Computed values

In3Al2GaSb6 in P31m, trigonal | PET-MAD-S 1.6 (machine-learned potential) | B_0 46 GPa
Sn2TeSe6 in C2/m, monoclinic | DFT-LDA | B_0 34 GPa